DFT results

With MACE-MPA-0 (machine-learned potential), we obtain for Ag1 Cu4 Hf1 (space group F-43m) a bulk modulus of 132 GPa.

Calculations on Cd1 P4 Sb4 Zn3 (space group P1) with GGA-PBEsol yield a bulk modulus of 46 GPa.

With PET-OMat-S (machine-learned potential), we obtain for As1 Ca2 K2 P1 (space group P4mm) a bulk modulus of 23 GPa.

Calculations on Ag1 F2 K1 (space group P63/mmc) with PET-MAD-S 1.6 (machine-learned potential) yield a bulk modulus of 51 GPa.

Calculations on Al2 C2 Nb3 Zr1 (space group P3m1) with GGA-PBEsol yield a bulk modulus of 171 GPa.

Calculations on PdZr2 (space group I4/mcm) with PET-MAD-S 1.6 (machine-learned potential) yield a bulk modulus of 115 GPa.

Calculations on Mg1 Se7 Y4 (space group Cm) with MACE-MPA-0 (machine-learned potential) yield a bulk modulus of 58 GPa.

Calculations on Ca1 H6 Mg2 (space group P4/mmm) with GGA-PBEsol yield a bulk modulus of 45 GPa.

Calculations on Al1 As1 H1 Na1 (space group P63mc) with PBE0 yield a bulk modulus of 38 GPa.

Calculations on Ba6SnPb2Ge3 (space group C2) with PET-OMat-S (machine-learned potential) yield a bulk modulus of 26 GPa.

Calculations on Ca1 Ge1 K2 S4 Sn1 (space group Cm) with GGA-PBEsol yield a bulk modulus of 27 GPa.

With GGA-PBEsol, we obtain for Ni2CuMg3 (space group P-3m1) a bulk modulus of 90 GPa.

Calculations on Ag5 Sc1 (space group F-43m) with SevenNet-0 (machine-learned potential) yield a bulk modulus of 90 GPa.

Calculations on S12 Te1 Y6 (space group R-3) with PET-OMat-S (machine-learned potential) yield a bulk modulus of 61 GPa.

Calculations on Cr3 Ta4 (space group I4/mmm) with MACE-MPA-0 (machine-learned potential) yield a bulk modulus of 241 GPa.

With GGA-PBEsol, we obtain for Ge2 Mo1 Si2 W1 (space group Cm) a bulk modulus of 204 GPa.